compound & space group & functional & saturation magnetisation μ_0M_s [T] \\
\hline
Cr2Mn3O24P6Ti & P1 & r2SCAN+U & 0.19 \\